Calculated properties

When Ge (Fd-3m) doped with 1.56 at.% substitutional Mn (6.8×10²⁰ cm⁻³) (periodically repeated neutral dopants, lattice constants fixed at the undoped r2SCAN values, no SOC, L-point conduction band edge) is calculated with LAK on r2SCAN geometries (remark: not checked against measurements; its carriers are neither clearly free nor bound), the shift of the conduction band edge on doping (aligned at the host's cores) is 0.077 eV, the spectral weight kept by the conduction band edge is 90 %, the share of the conduction band edge on Mn is 0.6 % and the spin splitting of the conduction band edge (minority minus majority) is -0.028 eV.

We ran HSE06 on r2SCAN geometries on 4H-SiC (P63mc) with a substitutional Zn concentration of 1.3×10²¹/cm³ (2.78% of Si lattice sites) (periodic supercell, dopant charge state q = 0, h site next to 4 C, undoped r2SCAN cell parameters, site point group 3m, SOC not included) (remark: not checked against measurements; another form is close in energy, and other methods may prefer it) and found that its shift of the conduction band edge on doping (aligned at the host's cores) is 0.125 eV, its spectral weight kept by the conduction band edge is 97 %, its share of the conduction band edge on Zn is 0.9 % and its spin splitting of the conduction band edge (minority minus majority) is 0.023 eV.

We ran r2SCAN meta-GGA on hexagonal GaN (P63mc) with As substituting for 6.25% of the N atoms (2.7×10²¹ cm⁻³) (neutral dopants in a periodic supercell, undoped r2SCAN lattice parameters, without SOC) (remark: not checked against measurements) and found that its shift of the conduction band edge on doping (aligned at the host's cores) is 0.040 eV, its spectral weight kept by the conduction band edge is 86 % and its share of the conduction band edge on As is 0.9 %.

We ran r2SCAN meta-GGA on Si<sub>3</sub>Ge in the P-4m2 structure with 6.25% substitution of Ge by Mg (7.5×10²⁰ cm⁻³) (periodically doped ordered alloy, neutral impurities, r2SCAN cell parameters from before doping, excluding SOC) (remark: not checked against measurements; its carriers are neither clearly free nor bound) and found that its shift of the conduction band edge on doping (aligned at the host's cores) is 0.109 eV, its spectral weight kept by the conduction band edge is 90 % and its share of the conduction band edge on Mg is 1.1 %.

We ran HSE06 on r2SCAN geometries on hexagonal AlN (P63mc) with P substituting for 2.78% of the N atoms (1.3×10²¹ cm⁻³) (neutral dopants in a periodic supercell, undoped r2SCAN lattice parameters, without SOC) (remark: not checked against measurements) and found that its shift of the conduction band edge on doping (aligned at the host's cores) is 0.005 eV, its spectral weight kept by the conduction band edge is 92 % and its share of the conduction band edge on P is 0.9 %.

When F-43m 3C-SiC with Be impurities filling 3.12% of the C sites (N_Be = 1.5×10²¹ cm⁻³) (without spin-orbit coupling, r2SCAN cell size and shape kept as before doping, periodically spaced neutral dopants, local point group -42m) is calculated with LAK on r2SCAN geometries (remark: not checked against measurements; another form is close in energy, and other methods may prefer it), the shift of the conduction band edge on doping (aligned at the host's cores) is 0.086 eV, the spectral weight kept by the conduction band edge is 96 %, the share of the conduction band edge on Be is 1.7 % and the spin splitting of the conduction band edge (minority minus majority) is 0.050 eV.